{"formula": "monoclinic SSeSiSn₂Te₂", "sg": "Cm", "xc": "HSE06", "mean shortest distance from Se to any other atom [Å]": 2.328, "mean shortest distance from Te to any other atom [Å]": 2.480}